Calculations on TaMg6Sb2N9 (C2/m) with DFT-r2SCAN yield a formation energy per atom of -0.78 eV per atom. Calculations on Hg3Hf3Sc5B12N (P3m1) with DFT-r2SCAN yield a formation energy per atom of -0.94 eV per atom. With DFT-r2SCAN, we obtain for VNa3O4 (I-42m) a formation energy per atom of -2.32 eV per atom. When VNa3O4 (phase not stated) is measured, the formation enthalpy is -1756 kJ/mol (hexagonal). Calculations on ZnLaRbTe3 (Cmcm) with DFT-r2SCAN yield a formation energy per atom of -1.35 eV per atom. Calculations on CsRbF2 (Pnma) with DFT-r2SCAN yield a formation energy per atom of -2.85 eV per atom. With DFT-r2SCAN, we obtain for Nb3Zr13N16 (P-6m2) a formation energy per atom of -1.79 eV per atom. Calculations on MoONH (P3m1) with r²SCAN+rVV10 yield a formation energy per atom of -1.22 eV per atom. With DFT-r2SCAN, we obtain for HfMgO3 (R3c) a formation energy per atom of -3.44 eV per atom.